First-principles data

Compound & Symmetry & Method & Remark & Result \\
\hline
RaMg$_2$S$_2$O & #71 & PBEsol & - & orientationally averaged effective hole mass (harmonic average) 0.556 m0; G$_{Hill}$ 33.49 GPa; isotropic Young's modulus in the Voigt–Reuss–Hill (VRH) scheme 85.44 GPa; Poisson's ratio ν$_H$ in the Hill approximation 0.275; polycrystalline longitudinal elastic wave velocity v$_l$ 4.754 km/s \\
Cd2SiGePAs3 & P1 & MS0 & - & orientationally averaged effective hole mass (harmonic average) 0.159 m0 \\
GaVO4 & Cmcm & PBEsol & - & orientationally averaged effective hole mass (harmonic average) 1.757 m0; G$_{Hill}$ 58.71 GPa; isotropic Young's modulus in the Voigt–Reuss–Hill (VRH) scheme 148.1 GPa; Poisson's ratio ν$_H$ in the Hill approximation 0.262; polycrystalline longitudinal elastic wave velocity v$_l$ 6.396 km/s; shear sound speed (polycrystalline) 3.634 km/s \\
Sr2AsBr & R-3m & PBEsol & - & orientationally averaged effective hole mass (harmonic average) 0.543 m0; G$_{Hill}$ 18.71 GPa; isotropic Young's modulus in the Voigt–Reuss–Hill (VRH) scheme 46.60 GPa; C11 62.48 GPa; C12 18.79 GPa \\
CdAl$_4$As$_4$Se & #160 & r2SCAN & - & orientationally averaged effective hole mass (harmonic average) 0.305 m0 \\
HfPb$_2$GeO$_8$ & #35 & LMBJ & - & orientationally averaged effective hole mass (harmonic average) 2.389 m0 \\
Li$_2$BaTiO$_4$ & #121 & PBEsol+U & - & orientationally averaged effective hole mass (harmonic average) 1.277 m0; G$_{Hill}$ 32.36 GPa; isotropic Young's modulus in the Voigt–Reuss–Hill (VRH) scheme 85.48 GPa; C11 143.9 GPa; C12 62.10 GPa \\
Ba$_2$YSbO$_6$ & #148 & PBEsol & doubtful & orientationally averaged effective hole mass (harmonic average) 1.348 m0 \\
MgBe$_3$Se$_4$ & #186 & PBEsol & - & orientationally averaged effective hole mass (harmonic average) 0.497 m0; G$_{Hill}$ 33.87 GPa; isotropic Young's modulus in the Voigt–Reuss–Hill (VRH) scheme 87.29 GPa; C11 113.4 GPa; C12 48.19 GPa; C13 40.30 GPa \\
KLi6PO6 & R-3m & PBEsol & - & orientationally averaged effective hole mass (harmonic average) 1.713 m0; G$_{Hill}$ 67.87 GPa; isotropic Young's modulus in the Voigt–Reuss–Hill (VRH) scheme 167.8 GPa; C11 194.8 GPa; C12 69.22 GPa \\
InSb$_3$STe$_3$Se$_2$ & #8 & optB88-vdW & - & orientationally averaged effective hole mass (harmonic average) 0.340 m0 \\
AlGa3S6 & P1 & WC & doubtful & orientationally averaged effective hole mass (harmonic average) 0.761 m0 \\